Formula & Space group & Case & Theory & Remark & Result \\
\hline
TiNbN2 & P4/mmm & - & WC & - & density of states within about 0.2 eV of the Fermi energy 0.482 states/eV per atom \\
C2 Ge1 Si3 & P3m1, trigonal & - & PBE+SOC & - & density of states within about 0.2 eV of the Fermi energy 0.245 states/eV per atom \\
C1 V2 & P-3m1, trigonal & +0.75% biaxial strain in the (0001) plane & r²SCAN & - & density of states within about 0.2 eV of the Fermi energy 0.422 states/eV per atom; ⟨vF⟩ 2.321 10⁵ m/s; E(ε) − E(0) 2.159 meV/atom; average in-plane stress (tensile positive) 4.158 GPa \\
Re1 S2 Te2 Zr1 & P-6m2, hexagonal & - & r²SCAN+rVV10 & - & density of states within about 0.2 eV of the Fermi energy 0.907 states/eV per atom \\
Ag1 Au2 Cu3 Sn2 & Amm2, orthorhombic & - & LAK & - & density of states within about 0.2 eV of the Fermi energy 0.243 states/eV per atom \\
C1 N1 Nb2 & P4/mmm, tetragonal & +1% biaxial strain in the (001) plane & AM05 & - & density of states within about 0.2 eV of the Fermi energy 0.448 states/eV per atom; ⟨vF⟩ 7.874 10⁵ m/s \\
NbN & Fm-3m & at 1.5 GPa & PBEsol & - & density of states within about 0.2 eV of the Fermi energy 0.476 states/eV per atom; ⟨vF⟩ 8.484 10⁵ m/s \\
Mo2 Ta1 Ti1 & P4/mmm, tetragonal & on the lattice of TiTaRu2 & PBE & - & density of states within about 0.2 eV of the Fermi energy 1.111 states/eV per atom; ⟨vF⟩ 4.811 10⁵ m/s; free-carrier plasma energy averaged over all directions 8.033 eV; intraband plasma energy for polarisation parallel to the basal plane 8.106 eV; ħω_p,c 7.885 eV; orientationally averaged ρλ figure of merit 4.980 10⁻¹⁶ Ω m² \\
Ta2H & C2/m & - & optB88-vdW & - & density of states within about 0.2 eV of the Fermi energy 0.535 states/eV per atom; ⟨vF⟩ 5.333 10⁵ m/s \\
Fe1 Mn2 Pt3 & Pmmm, orthorhombic & - & PBE & not the ground state & density of states within about 0.2 eV of the Fermi energy 0.912 states/eV per atom; degree of spin polarisation around EF -14.66 %; largest single-site spin moment (m_max) 3.455 μB \\
alpha-Ga & - & -0.8% uniaxial strain along [010] & PBEsol & - & density of states within about 0.2 eV of the Fermi energy 0.213 states/eV per atom; E(ε) − E(0) 0.442 meV/atom; uniaxial stress (+ tensile, − compressive) -0.876 GPa \\
Pb1 S2 Se2 Ti1 & P3m1, trigonal & -0.75% biaxial strain in the (0001) plane & rev-vdW-DF2 & - & density of states within about 0.2 eV of the Fermi energy 0.329 states/eV per atom \\